formula & space group & case & observed & method & result \\
\hline
Al2S3 & Imm2 & temperature: 300 & - & Boltzmann equation in r2SCAN & average κL (r2SCAN, 300 K) 18.4 W/mK; r2SCAN BTE phonon thermal conductivity κph in the direction of poorest heat conduction at 300 K 12.01 W/mK; κL anisotropy (max/min) at 300 K from the r²SCAN phonon BTE 2.39; average phonon broadening relative to mode frequency at 300 K from the BTE with the r2SCAN functional 0.72 %; Wigner coherence term as a fraction of the total lattice thermal conductivity at 300 K (r2SCAN, Boltzmann transport) 0.50 % \\
Zn3AlPS3 & No. 38 & temperature: 300 & - & Boltzmann equation in r2SCAN & average κL (r2SCAN, 300 K) 16.8 W/mK; r2SCAN BTE phonon thermal conductivity κph in the direction of poorest heat conduction at 300 K 15.72 W/mK; κL anisotropy (max/min) at 300 K from the r²SCAN phonon BTE 1.17; average phonon broadening relative to mode frequency at 300 K from the BTE with the r2SCAN functional 1.16 %; Wigner coherence term as a fraction of the total lattice thermal conductivity at 300 K (r2SCAN, Boltzmann transport) 0.69 % \\
BeSiAsP & No. 25 & temperature: 300 & - & Boltzmann equation in r2SCAN & average κL (r2SCAN, 300 K) 122.4 W/mK; r2SCAN BTE phonon thermal conductivity κph in the direction of poorest heat conduction at 300 K 87.61 W/mK; κL anisotropy (max/min) at 300 K from the r²SCAN phonon BTE 1.70; average phonon broadening relative to mode frequency at 300 K from the BTE with the r2SCAN functional 0.26 %; Wigner coherence term as a fraction of the total lattice thermal conductivity at 300 K (r2SCAN, Boltzmann transport) 0.03 % \\
GaGe4As & P3m1 & temperature: 300 & - & Boltzmann equation in r2SCAN & average κL (r2SCAN, 300 K) 41.5 W/mK; r2SCAN BTE phonon thermal conductivity κph in the direction of poorest heat conduction at 300 K 38.11 W/mK; κL anisotropy (max/min) at 300 K from the r²SCAN phonon BTE 1.13; average phonon broadening relative to mode frequency at 300 K from the BTE with the r2SCAN functional 0.46 %; Wigner coherence term as a fraction of the total lattice thermal conductivity at 300 K (r2SCAN, Boltzmann transport) 0.37 % \\
Sr2CaTi3Pd6Sb6 & Fdd2 & temperature: 300 & - & Boltzmann equation in r2SCAN & average κL (r2SCAN, 300 K) 1.53 W/mK; r2SCAN BTE phonon thermal conductivity κph in the direction of poorest heat conduction at 300 K 1.41 W/mK; κL anisotropy (max/min) at 300 K from the r²SCAN phonon BTE 1.16; average phonon broadening relative to mode frequency at 300 K from the BTE with the r2SCAN functional 1.40 % \\
Zn3BeSe4 & I-42m & temperature: 300 & - & Boltzmann equation in r2SCAN & average κL (r2SCAN, 300 K) 15.2 W/mK; r2SCAN BTE phonon thermal conductivity κph in the direction of poorest heat conduction at 300 K 14.63 W/mK; κL anisotropy (max/min) at 300 K from the r²SCAN phonon BTE 1.06; average phonon broadening relative to mode frequency at 300 K from the BTE with the r2SCAN functional 0.67 %; Wigner coherence term as a fraction of the total lattice thermal conductivity at 300 K (r2SCAN, Boltzmann transport) 0.72 % \\
MgPo & No. 216 & temperature: 300 & - & Boltzmann equation in r2SCAN & average κL (r2SCAN, 300 K) 10.25 W/mK; r2SCAN BTE phonon thermal conductivity κph in the direction of poorest heat conduction at 300 K 10.25 W/mK; κL anisotropy (max/min) at 300 K from the r²SCAN phonon BTE 1.00; average phonon broadening relative to mode frequency at 300 K from the BTE with the r2SCAN functional 1.73 %; Wigner coherence term as a fraction of the total lattice thermal conductivity at 300 K (r2SCAN, Boltzmann transport) 0.79 % \\
SmRh3O6 & No. 12 & temperature: 300 & - & Boltzmann equation in r2SCAN & average κL (r2SCAN, 300 K) 18.0 W/mK; r2SCAN BTE phonon thermal conductivity κph in the direction of poorest heat conduction at 300 K 6.96 W/mK; κL anisotropy (max/min) at 300 K from the r²SCAN phonon BTE 3.95; average phonon broadening relative to mode frequency at 300 K from the BTE with the r2SCAN functional 0.80 %; Wigner coherence term as a fraction of the total lattice thermal conductivity at 300 K (r2SCAN, Boltzmann transport) 1.68 % \\
Y5TaMo2O16 & No. 13 & temperature: 300 & - & Boltzmann equation in r2SCAN & average κL (r2SCAN, 300 K) 2.21 W/mK; r2SCAN BTE phonon thermal conductivity κph in the direction of poorest heat conduction at 300 K 1.72 W/mK; κL anisotropy (max/min) at 300 K from the r²SCAN phonon BTE 1.70; mean phonon Γ/ω (r2SCAN, 300 K) 2.9 %; Wigner coherence term as a fraction of the total lattice thermal conductivity at 300 K (r2SCAN, Boltzmann transport) 30.00 % \\
AlGe2Si2As & No. 156 & temperature: 300 & - & Boltzmann equation in r2SCAN & average κL (r2SCAN, 300 K) 81.0 W/mK; r2SCAN BTE phonon thermal conductivity κph in the direction of poorest heat conduction at 300 K 64.23 W/mK; κL anisotropy (max/min) at 300 K from the r²SCAN phonon BTE 1.39; average phonon broadening relative to mode frequency at 300 K from the BTE with the r2SCAN functional 0.20 %; Wigner coherence term as a fraction of the total lattice thermal conductivity at 300 K (r2SCAN, Boltzmann transport) 0.51 % \\
YTaNb2O6 & No. 20 & temperature: 300 & - & Boltzmann equation in r2SCAN & average κL (r2SCAN, 300 K) 20.4 W/mK; r2SCAN BTE phonon thermal conductivity κph in the direction of poorest heat conduction at 300 K 9.47 W/mK; κL anisotropy (max/min) at 300 K from the r²SCAN phonon BTE 2.73; average phonon broadening relative to mode frequency at 300 K from the BTE with the r2SCAN functional 0.46 %; Wigner coherence term as a fraction of the total lattice thermal conductivity at 300 K (r2SCAN, Boltzmann transport) 0.74 % \\
ordered Mg0.5Zn0.5O & No. 26 & temperature: 300 & - & Boltzmann equation in r2SCAN & average κL (r2SCAN, 300 K) 33.2 W/mK; r2SCAN BTE phonon thermal conductivity κph in the direction of poorest heat conduction at 300 K 28.25 W/mK; κL anisotropy (max/min) at 300 K from the r²SCAN phonon BTE 1.37; average phonon broadening relative to mode frequency at 300 K from the BTE with the r2SCAN functional 0.83 %; Wigner coherence term as a fraction of the total lattice thermal conductivity at 300 K (r2SCAN, Boltzmann transport) 0.50 % \\
Mg7Ge2Bi2 & No. 115 & temperature: 300 & - & Boltzmann equation in r2SCAN & average κL (r2SCAN, 300 K) 1.26 W/mK; r2SCAN BTE phonon thermal conductivity κph in the direction of poorest heat conduction at 300 K 0.96 W/mK; κL anisotropy (max/min) at 300 K from the r²SCAN phonon BTE 1.46; average phonon broadening relative to mode frequency at 300 K from the BTE with the r2SCAN functional 2.44 %; Wigner coherence term as a fraction of the total lattice thermal conductivity at 300 K (r2SCAN, Boltzmann transport) 23.13 % \\
Mg5Al6O14 & No. 2 & temperature: 300 & - & Boltzmann equation in r2SCAN & average κL (r2SCAN, 300 K) 11.8 W/mK; r2SCAN BTE phonon thermal conductivity κph in the direction of poorest heat conduction at 300 K 10.80 W/mK; κL anisotropy (max/min) at 300 K from the r²SCAN phonon BTE 1.19; average phonon broadening relative to mode frequency at 300 K from the BTE with the r2SCAN functional 1.25 %; Wigner coherence term as a fraction of the total lattice thermal conductivity at 300 K (r2SCAN, Boltzmann transport) 10.65 % \\
CdGa3SiP5 & No. 20 & temperature: 300 & - & Boltzmann equation in r2SCAN & average κL (r2SCAN, 300 K) 22.0 W/mK; r2SCAN BTE phonon thermal conductivity κph in the direction of poorest heat conduction at 300 K 17.03 W/mK; κL anisotropy (max/min) at 300 K from the r²SCAN phonon BTE 1.49; average phonon broadening relative to mode frequency at 300 K from the BTE with the r2SCAN functional 0.63 %; Wigner coherence term as a fraction of the total lattice thermal conductivity at 300 K (r2SCAN, Boltzmann transport) 0.82 % \\
chalcopyrite Ga0.5Al0.5As & - & temperature: 300 & Ga0.5Al0.5As (alloy, F-43m): thermal conductivity 11 W/(m K) (alloy) & Boltzmann equation in r2SCAN & average κL (r2SCAN, 300 K) 39.6 W/mK; r2SCAN BTE phonon thermal conductivity κph in the direction of poorest heat conduction at 300 K 39.08 W/mK; κL anisotropy (max/min) at 300 K from the r²SCAN phonon BTE 1.02; average phonon broadening relative to mode frequency at 300 K from the BTE with the r2SCAN functional 0.35 %; Wigner coherence term as a fraction of the total lattice thermal conductivity at 300 K (r2SCAN, Boltzmann transport) 0.54 % \\
ZrRhAs & No. 216 & temperature: 300 & - & Boltzmann equation in r2SCAN & average κL (r2SCAN, 300 K) 23.2 W/mK; r2SCAN BTE phonon thermal conductivity κph in the direction of poorest heat conduction at 300 K 23.17 W/mK; κL anisotropy (max/min) at 300 K from the r²SCAN phonon BTE 1.00; average phonon broadening relative to mode frequency at 300 K from the BTE with the r2SCAN functional 0.31 %; Wigner coherence term as a fraction of the total lattice thermal conductivity at 300 K (r2SCAN, Boltzmann transport) 0.37 % \\
ThHfZr4Ge2O16 & No. 3 & temperature: 300 & - & Boltzmann equation in r2SCAN & average κL (r2SCAN, 300 K) 2.41 W/mK; r2SCAN BTE phonon thermal conductivity κph in the direction of poorest heat conduction at 300 K 1.76 W/mK; κL anisotropy (max/min) at 300 K from the r²SCAN phonon BTE 1.63; average phonon broadening relative to mode frequency at 300 K from the BTE with the r2SCAN functional 2.69 %; Wigner coherence term as a fraction of the total lattice thermal conductivity at 300 K (r2SCAN, Boltzmann transport) 24.97 % \\
Ba4Ca2LaAgHf8O24 & No. 6 & temperature: 300 & - & Boltzmann equation in r2SCAN & average κL (r2SCAN, 300 K) 1.7 W/mK; r2SCAN BTE phonon thermal conductivity κph in the direction of poorest heat conduction at 300 K 1.41 W/mK; κL anisotropy (max/min) at 300 K from the r²SCAN phonon BTE 1.33; mean phonon Γ/ω (r2SCAN, 300 K) 4.3 %; Wigner coherence term as a fraction of the total lattice thermal conductivity at 300 K (r2SCAN, Boltzmann transport) 44.87 % \\
Zr2O3S & Pcca & temperature: 300 & - & Boltzmann equation in r2SCAN & average κL (r2SCAN, 300 K) 3.9 W/mK; mean phonon Γ/ω (r2SCAN, 300 K) 3.5 %; Wigner coherence term as a fraction of the total lattice thermal conductivity at 300 K (r2SCAN, Boltzmann transport) 24.14 % \\
Al2TiO5 & No. 62 & temperature: 300 & Al2TiO5 (Cmcm): thermal conductivity 2 W/(m K) & Boltzmann equation in r2SCAN & average κL (r2SCAN, 300 K) 12.2 W/mK; r2SCAN BTE phonon thermal conductivity κph in the direction of poorest heat conduction at 300 K 7.45 W/mK; κL anisotropy (max/min) at 300 K from the r²SCAN phonon BTE 2.62; average phonon broadening relative to mode frequency at 300 K from the BTE with the r2SCAN functional 2.20 %; Wigner coherence term as a fraction of the total lattice thermal conductivity at 300 K (r2SCAN, Boltzmann transport) 6.00 % \\
SnTe & P213 & temperature: 300 & SnTe (Fm-3m): thermal conductivity 9.1 W/(m K) (300 K) & Boltzmann equation in r2SCAN & average κL (r2SCAN, 300 K) 0.42 W/mK; r2SCAN BTE phonon thermal conductivity κph in the direction of poorest heat conduction at 300 K 0.42 W/mK; κL anisotropy (max/min) at 300 K from the r²SCAN phonon BTE 1.00; average phonon broadening relative to mode frequency at 300 K from the BTE with the r2SCAN functional 1.86 %; Wigner coherence term as a fraction of the total lattice thermal conductivity at 300 K (r2SCAN, Boltzmann transport) 30.35 % \\
Cu6Cd3Sb4Se12 & No. 146 & temperature: 300 & - & Boltzmann equation in r2SCAN & average κL (r2SCAN, 300 K) 1.81 W/mK; r2SCAN BTE phonon thermal conductivity κph in the direction of poorest heat conduction at 300 K 1.79 W/mK; κL anisotropy (max/min) at 300 K from the r²SCAN phonon BTE 1.02; average phonon broadening relative to mode frequency at 300 K from the BTE with the r2SCAN functional 3.82 %; Wigner coherence term as a fraction of the total lattice thermal conductivity at 300 K (r2SCAN, Boltzmann transport) 9.71 % \\
MgPt3O6 & No. 65 & temperature: 300 & - & Boltzmann equation in r2SCAN & average κL (r2SCAN, 300 K) 30.0 W/mK; r2SCAN BTE phonon thermal conductivity κph in the direction of poorest heat conduction at 300 K 22.00 W/mK; κL anisotropy (max/min) at 300 K from the r²SCAN phonon BTE 1.70; average phonon broadening relative to mode frequency at 300 K from the BTE with the r2SCAN functional 1.00 %; Wigner coherence term as a fraction of the total lattice thermal conductivity at 300 K (r2SCAN, Boltzmann transport) 1.00 % \\